Crystal; Space group; System; Functional; Remark; Energy change of the overall reaction per etched atom [eV]
F-terminated bixbyite Y2O3(111) (3.1 F nm⁻²); -; reaction Y* + 3 F* + 2 CO(g) → Y vacancy + YF3(CO)2(g) at a top Y atom (originally bonded to 3 O and 3 F), 1.94 nm² cell; HSE06-D3(BJ)//r²SCAN+rVV10; not checked against measurements; 7.59
surface-chlorinated monoclinic HfO2(-111) (Cl coverage: 9.2 atoms/nm²); -; reaction Hf* + 4 Cl* + CH3COOH(g) → Hf vacancy + HfCl3(CH3COO)(g) + HCl(g) at a top Hf atom (originally bonded to 4 O and 3 Cl), 1.31 nm² cell; ωB97M-V//r²SCAN+rVV10; "r2SCAN+rVV10 missed its lab check on which materials etch; includes the strain of a crowded layer; may include a rearrangement of the surface"; 1.69
LiF (100); -; reaction Li* + F* + Htfac(g) → Li vacancy + Li(tfac)(g) + HF(g) (tfac = trifluoroacetylacetonate) at a top Li atom (originally bonded to 5 F), 1.18 nm² cell; rev-vdW-DF2//r²SCAN+rVV10; r2SCAN+rVV10 missed its lab check on which materials etch; 3.01
bulk crystalline GaF3; R-3c; etch reaction GaF3(s) + CH3CN(g) → GaF3(CH3CN)(g); rev-vdW-DF2//r²SCAN+rVV10; only r2SCAN+rVV10 has a lab check's verdict; 1.12
CuBr(110); -; reaction Cu* + Br* + Hhfac(g) → Cu vacancy + Cu(hfac)(g) + HBr(g) at a top Cu atom (originally bonded to 3 Br), 1.78 nm² cell; rev-vdW-DF2//r²SCAN+rVV10; "r2SCAN+rVV10 missed its lab check on which materials etch; the whole slab distorted, so it may not be the real surface"; 2.66
CdF2 (111); -; reaction Cd* + 2 F* + HI(g) → Cd vacancy + CdFI(g) + HF(g) at a top Cd atom (originally bonded to 7 F), 1.50 nm² cell; HSE06-D3(BJ)//r²SCAN+rVV10; r2SCAN+rVV10 missed its lab check on which materials etch; 2.81
bulk YF3; Pnma; etch reaction YF3(s) + 2 HCOOH(g) → YF(HCOO)2(g) + 2 HF(g); r²SCAN+rVV10; -; 4.21
Ni(111) with an adatom; -; reaction Ni* + 3 CO(g) → Ni(CO)3(g) at the added Ni atom (originally bonded to 3 Ni), 1.30 nm² cell; rev-vdW-DF2//r²SCAN+rVV10; not checked against measurements; -2.66
(111) crystal plane of beta-phase PbF2, as a surface; -; reaction Pb* + 2 F* + 2 H(Me2amd)(g) → Pb vacancy + Pb(Me2amd)2(g) + 2 HF(g) (Me2amd = N,N'-dimethylacetamidinate) at a top Pb atom (originally bonded to 7 F), 1.35 nm² cell; RPBE//r²SCAN+rVV10; "r2SCAN+rVV10 missed its lab check on which materials etch; may include a rearrangement of the surface; the vacancy's form may be peculiar to r2SCAN+rVV10"; 3.91
MnCl2 (10-14); -; reaction Mn* + 2 Cl* + 2 N2H4(g) → Mn vacancy + MnCl2(N2H4)2(g) at a top Mn atom (originally bonded to 5 Cl), 1.58 nm² cell; ωB97M-V//r²SCAN+rVV10; not checked against measurements; 0.71
fluorinated rutile SnO2(110), with 9.3 F per nm²; -; reaction Sn* + 4 F* + 2 Zn(C2H5)2(g) → Sn vacancy + SnF2(C2H5)2(g) + 2 ZnF(C2H5)(g) at a top Sn atom (originally bonded to 5 O and 1 F), 1.29 nm² cell; ωB97M-V//r²SCAN+rVV10; "r2SCAN+rVV10 missed its lab check on which materials etch; sensitive to the slab's thickness"; 4.39
α-AlF3 (01-12) surface with one additional AlF3 unit on it; -; reaction Al* + 3 F* + 2 iPrOH(g) → AlF(OiPr)2(g) + 2 HF(g) at the added Al atom (originally bonded to 5 F), 1.92 nm² cell; RPBE//r²SCAN+rVV10; r2SCAN+rVV10 missed its lab check on which materials etch; 2.95